## tetragonal Y$_{5}$Ag (1 1 0) surface (space group P4/mmm, no. 123), 7.5 Å thick film
MS-PBEl results
density of states within about 0.2 eV of the Fermi level: 1.768 states/eV per atom